First-principles data

Compound; Space group; System; Method; Remark; Result
NbSbO5; C2/c, No. 15; substitutionally disordered alloy; r²SCAN; -; volume 12 Å³/atom
HfO2; Pca2_1, No. 29; Ti_Hf-Mg_Hf associate; PBE0; the host may rearrange around Mg_Hf–Ti_Hf(0); transition level above valence band (0/-2) 1.88 eV
hexagonal BN; -; Vac_B-Mg_B associate; HSE; "Mg_B–v_B(-4) may not be converged; Mg_B–v_B can rearrange into a lower defect; shallow levels aren't counted"; lowest stable charge -4 e
alpha-quartz SiO2; -; Li_i-B_Si associate; PBE0; -; transition level above valence band (+1/0) 1.08 eV
Sc4SiSe3; I4/mmm, No. 139; -; r²SCAN; -; volume 20 Å³/atom
diamond cubic Si; Fd-3m, No. 227; Sb_Si-Bi_Si associate; HSE; -; "binding energy (positive if they attract) (Bi_Si(+1) + Sb_Si(+1) → Bi_Si–Sb_Si(+2)) -0.50 eV; binding energy (positive if they attract) (Bi_Si(0) + Sb_Si(+1) → Bi_Si–Sb_Si(+1)) -0.19 eV; binding energy (positive if they attract) (Bi_Si(0) + Sb_Si(+1) + e⁻ → Bi_Si–Sb_Si(0)) 0.09 eV"
CuZn3InS5; P1, No. 1; point defect Sn_In, 1a site, fractional coordinates 1.0, 0.6, 0.2, growth limit where the defect forms most readily; r2SCAN with HSE06 band edges; -; formation energy with Fermi level in mid gap 0.56 eV
2H-WSe2; -; point defect H_i; r2SCAN+rVV10 with HSE06 band edges; -; "transition level above valence band (+1/0) 1.17 eV; transition level below conduction band (+1/0) 0.34 eV; transition level above valence band (0/-1) 1.45 eV; transition level below conduction band (0/-1) 0.05 eV"
MgHf2O5; Cmcm, No. 63; point defect Pm_Mg; r2SCAN with HSE06 band edges; 4f levels left out; "transition level above valence band (-1/-2) 5.83 eV; transition level below conduction band (-1/-2) 0.62 eV; transition level above valence band (-2/-3) 6.22 eV; transition level below conduction band (-2/-3) 0.24 eV"
ordered GaSb0.25As0.75; P-43m, No. 215; self-localized hole; r2SCAN+rVV10; no self-trapped carrier was found; trapping energy 0.00 eV
Na3Cd2AsO6; C2/m, No. 12; point defect F_O, lattice site 8j, frac. coords. 0.21 0.36 0.71, grown under conditions where the defect forms most readily; r2SCAN with HSE06 band edges; further charges may be stable; "formation energy with Fermi level at valence band top (charge +1) -1.85 eV; formation energy with Fermi level at valence band top (charge -1) 3.72 eV"
AlWO4; C2/m; interstitial H, in the growth that favours it most; r2SCAN with HSE06 band edges; further charges may be stable; formation energy with Fermi level in mid gap 0.57 eV